Within a tunnelling model on HSE06+SOC, a-Mo₀.₃₃Si₀.₆₇/Si (contact sample 3, dopant: Sn_Si, plane 4, site 1, NN: 4 Si) is found to have a log₁₀[ρc/(Ω cm²)] of -8.62.
Within a tunnelling model on HSE06+SOC, Sb for Si in plane 2 (site 4, with 1 Ti and 4 Si as neighbours) at a contact of amorphous Ti0.50Si0.50 on Si, sample 15 is found to have a log₁₀[ρc/(Ω cm²)] of -9.16.
Within a tunnelling model on HSE06+SOC, an amorphous Ti₀.₅₀(Si,Ge)0.50 contact on Si₀.₅Ge₀.₅ (sample 4) with the Ge atom at site 2 of layer 1 (coordinated to 2 Ti, 2 Ge and 2 Si) replaced by In is found to have a log₁₀[ρc/(Ω cm²)] of -8.93.
Within a tunnelling model on HSE06+SOC, a-Ti₀.₃₃Si₀.₆₇/Si (contact sample 4, dopant: P_Si, plane 3, site 1, NN: 4 Si) is found to have a log₁₀[ρc/(Ω cm²)] of -9.45.
Within a tunnelling model on HSE06+SOC, the As_Si defect at film site 1 of Si/a-Ti₀.₅₀Si₀.₅₀ interface sample 6 (coordination environment: 2 Ti, 4 Si) is found to have a log₁₀[ρc/(Ω cm²)] of -9.33.
the In_Si defect coordinated to 1 Ti and 4 Si at site 4 in plane 2 of Si/a-Ti₀.₅₀Si₀.₅₀ junction sample 15 was studied in a tunnelling model on HSE06+SOC, where its log₁₀[ρc/(Ω cm²)] equals -8.92.
a-Ti₀.₃₃(Si,Ge)0.67/Si₀.₅Ge₀.₅ contact sample #4 with Si-site As (plane 2, site #3, neighbors 1 × Ti, 3 × Ge, 1 × Si) was studied in a tunnelling model on HSE06+SOC, where its log₁₀[ρc/(Ω cm²)] equals -9.25.
the Ga_Si defect coordinated to 1 Ti and 3 Si at site 3 in plane 1 of Si/a-Ti₀.₃₃Si₀.₆₇ junction sample 4 was studied in a tunnelling model on HSE06+SOC, where its log₁₀[ρc/(Ω cm²)] equals -8.93.
Within a tunnelling model on HSE06+SOC, a-Ti₀.₅₀(Si,Ge)0.50/Si₀.₅Ge₀.₅ interface model 1 with B_Ge in plane 3 (site 3, first shell of 2 Ge and 2 Si) is found to have a log₁₀[ρc/(Ω cm²)] of -9.21.
a-Ti₀.₅₀Si₀.₅₀/Si (wide contact sample 1, dopant: B_Si, plane 3, site 1, NN: 4 Si) was studied in a tunnelling model on r²SCAN (our DFT code, on VASP's structure), where its log₁₀[ρc/(Ω cm²)] equals -8.78.
a-Ti₀.₃₃(Si,Ge)0.67/Si₀.₅Ge₀.₅ contact sample #2 with Si-site Al (plane 1, site #2, neighbors 1 × Ti, 2 × Ge, 2 × Si) was studied in a tunnelling model on HSE06+SOC, where its log₁₀[ρc/(Ω cm²)] equals -9.13.
the Al dopant occupying void site 2, surrounded by 1 Mo and 5 Si atoms, in the film of amorphous-Mo₀.₃₃Si₀.₆₇-on-Si contact sample 3 was studied in a tunnelling model on HSE06+SOC, where its log₁₀[ρc/(Ω cm²)] equals -8.96.
Within a tunnelling model on HSE06+SOC, the sulfur impurity occupying germanium site 8 in plane 5, surrounded by 1 Ge and 3 Si, at an amorphous Ti₀.₅₀(Si,Ge)0.50 contact on Si₀.₅Ge₀.₅ (wide sample 3) is found to have a log₁₀[ρc/(Ω cm²)] of -9.29.
Within a tunnelling model on HSE06+SOC, Sb for Si in plane 2 (site 4, with 1 Co and 4 Si as neighbours) at a contact of amorphous Co0.50Si0.50 on Si, sample 2 is found to have a log₁₀[ρc/(Ω cm²)] of -9.09.
Ga for Si in plane 3 (site 4, with 4 Si as neighbours) at a contact of amorphous Co0.50Si0.50 on Si, sample 3 was studied in a tunnelling model on HSE06+SOC, where its log₁₀[ρc/(Ω cm²)] equals -9.28.
Within a tunnelling model on HSE06+SOC, a-Co₀.₅₀Si₀.₅₀/Si (contact sample 2, dopant: P_Si, plane 2, site 2, NN: 4 Si) is found to have a log₁₀[ρc/(Ω cm²)] of -9.10.
Se for Si in plane 2 (site 2, with 2 Ti and 3 Si as neighbours) at a contact of amorphous Ti0.50Si0.50 on Si, sample 14 was studied in a tunnelling model on HSE06+SOC, where its log₁₀[ρc/(Ω cm²)] equals -8.79.
Sb for Ge in plane 4 (site 6, with 2 Ge and 2 Si as neighbours) at a contact of amorphous Ti0.50(Si,Ge)0.50 on Si0.5Ge0.5, wide sample 6 was studied in a tunnelling model on HSE06+SOC, where its log₁₀[ρc/(Ω cm²)] equals -9.16.
S for Si in plane 2 (site 1, with 4 Si as neighbours) at a contact of amorphous Ti0.50Si0.50 on Si, sample 14 was studied in a tunnelling model on r²SCAN (VASP, unrelaxed), where its log₁₀[ρc/(Ω cm²)] equals -9.44.
Within a tunnelling model on HSE06+SOC, P for Si in plane 1 (site 1, with 2 Pt and 2 Si as neighbours) at a contact of amorphous Pt0.50Si0.50 on Si, sample 2 is found to have a log₁₀[ρc/(Ω cm²)] of -8.55.
Within a tunnelling model on HSE06+SOC, C_Si on the film side of the a-Ti₀.₆₂Si₀.₃₈/Si contact (sample 4, site 11, coordinated by 9 Ti) is found to have a log₁₀[ρc/(Ω cm²)] of -9.22.
the Ga impurity occupying the Si site with 2 Ge and 2 Si neighbours on the film side of the interface between Si₀.₅Ge₀.₅ and amorphous Ti₀.₅₀(Si,Ge)0.50 (site 1, sample 11) was studied in a tunnelling model on r²SCAN (our DFT code, on VASP's structure, k points: 4), where its log₁₀[ρc/(Ω cm²)] equals -9.25.
the B dopant occupying void site 1, surrounded by 3 Ti and 5 Ge atoms, in the film of amorphous-Ti₀.₅₀Ge₀.₅₀-on-Ge contact sample 2 was studied in a tunnelling model on r²SCAN (VASP, relaxed), where its log₁₀[ρc/(Ω cm²)] equals -9.15.